Simulation summary

Ti2CoAl2 (I4mm), neutral Al vacancy (4-fold site), relative to the pure elements, supercell of 25 atoms by DFT (LDA) (remark: doubtful: it includes the strain energy of another functional's geometry) -> E_form 3.51 eV
(100) TiMn2Ga5 surface (I4/mmm), 7.6 Å thick film by DFT-PBEsol -> work function φ 4.50 eV
Ag3In7Sn2 (P3m1), neutral Sn-on-In antisite (site 2 of 7), 36-atom cell by N12 -> mean density of states in a window of roughly ±0.4 eV centred on E_F 0.395 states/eV per atom
Sn4Si3Ge (P3m1) by DFT-PBEsol -> average volume per atom 27.2 Å³ per atom
low-temperature orthorhombic La2CuO4, In-for-Cu substitution, 1 in every 4 substituted by DFT-r2SCAN -> substitutional energy -0.72 eV
(010) In2Ga2N3As surface (Cm), 5.1 Å thick film by DFT-PBEsol -> electron affinity 4.61 eV
(100) Ag2CuSnSe4 surface (I-4), 5.9 Å thick film by GAM -> mean density of states in a window of roughly ±0.2 eV centred on E_F 0.479 states/eV per atom
(110) NiVO4 surface (C2/c), 4.5 Å thick film by DFT-r2SCAN -> electron affinity 6.83 eV
Ir2Al3 (P-3m1), neutral Al self-interstitial, 45-atom host supercell, Al-rich regime by LAK (remark: doubtful: it includes the strain energy of another functional's geometry) -> E_form -1.20 eV
Y2PtSi (P21/m) by r2SCAN+SOC (remark: doubtful: it includes the strain energy of another functional's geometry) -> E_f -1.13 eV per atom
K2PdF3Br (Amm2) by DFT-HSE06 (remark: doubtful) -> direction-averaged hole mass m_h (harmonic mean) 1.501 mₑ
Rh4NiIn5 (P4/mmm), (101) surface, 9.2 Å film by DFT-r2SCAN -> surface energy per unit area 1.82 J m⁻²
Fr2SiCl6 (Fm-3m), neutral Fr vacancy, relative to the pure elements, supercell of 36 atoms by r2SCAN+D3(BJ)-ATM (remark: doubtful: it includes the strain energy of another functional's geometry) -> E_form 6.12 eV
(010) BaCu2Al surface (Pmmn), 6.9 Å thick film by DFT-HSE06 (remark: doubtful: it includes the strain energy of another functional's geometry) -> surface energy per unit area 0.84 J m⁻²
RhPtNi2 (I-4m2) by optB88-vdW -> mean density of states in a window of roughly ±0.2 eV centred on E_F 1.841 states/eV per atom, average electron speed at the Fermi level 2.142 10⁵ m/s, spin polarisation of the electronic states near the Fermi level 1.03 %, maximum site-projected spin moment 0.467 μB
VMo (Pmmn), Ta substituting for V (next to 8 Mo and 6 V), 12.5% Ta by r2SCAN-L -> mean density of states in a window of roughly ±0.4 eV centred on E_F 0.882 states/eV per atom
SrSc2TiO6 (Pmn21), neutral O vacancy (site 1 of 4), relative to the pure elements, supercell of 40 atoms by SOGGA (remark: doubtful: it includes the strain energy of another functional's geometry) -> E_form 5.46 eV
NiYb, (010)-oriented film, thickness ≈ 10 Å, Ag substituted for the outermost Ni by HISS -> calculated band-gap energy 0.00 eV
Ru2Co5Ni3 (P3m1) by HSEsol -> mean density of states in a window of roughly ±0.4 eV centred on E_F 0.453 states/eV per atom, spin polarisation of the electronic states near the Fermi level -32.08 %, maximum site-projected spin moment 2.154 μB
Ca2RuSi2 (C2/m), Ge-for-Si substitution (3-fold site), 1 in every 12 substituted by WC -> mean density of states in a window of roughly ±0.4 eV centred on E_F 0.529 states/eV per atom
CoPtPdNi (I-4m2) by DFT-PBEsol -> average volume per atom 12.8 Å³ per atom
(110) LiPdH surface (P4/mmm), 3.9 Å thick film by r2SCAN+SOC -> mean density of states in a window of roughly ±0.2 eV centred on E_F 0.112 states/eV per atom
TlPS3 (Immm), (110) surface, 20.5 Å film by DFT-PBEsol -> electron affinity 4.08 eV
Ti3CoRu2Si3 (Amm2) by DFT-PBEsol -> E_f -0.87 eV per atom
Cu3AgCd2Ge2Te8 (C2) by PET-MAD-S 1.6+D3(BJ) (machine-learned potential) -> average volume per atom 29.0 Å³ per atom
Al2NP (P1) by GW (G₀W₀@r2SCAN) -> calculated band-gap energy 1.21 eV
(10-10) SrNiO3 surface (P63mc), 4.6 Å thick film by LDA+U (remark: doubtful: it includes the strain energy of another functional's geometry) -> surface energy per unit area 0.94 J m⁻²
Ta2NbW2Mo (I4mm) by N12 -> E_f -0.10 eV per atom
SrPtIn (P31m), Pb-for-In substitution, 1 in every 9 substituted by HSE12 -> mean density of states in a window of roughly ±0.4 eV centred on E_F 0.373 states/eV per atom
CaZn3Ga (I4mm) by MACE-MPA-0 (machine-learned potential) (remark: without LO-TO splitting) -> highest optical phonon frequency at Γ 178 cm⁻¹
L21 MnCo2Sn, Rh-for-Co substitution, 1 in every 16 substituted by DFT-PBEsol -> lattice constant a 5.924 Å, average of the 8 shortest interatomic distances from the doping site 2.615 Å, ΔV/V (per-atom volumes) 1.190 %
Ti5AlPb2 (I4/mcm), (101) surface, 6.9 Å film by DFT-PBEsol -> surface energy per unit area 1.72 J m⁻²